| crystal | system | method | share of the named motion in the band [%] |
|---|---|---|---|
| bare Mo(110) | band of the umbrella of CH3 bonded to C (mixed with the antisymmetric deformation of CH3 bonded to C; the higher in wavenumber of 2 such; one mode per cell) at the reacting site before the step Et* + H* → C2H6 (earlier: C2H6 dissociates at a bond to H), 1.1 nm² cell | r2SCAN+rVV10 | 47 |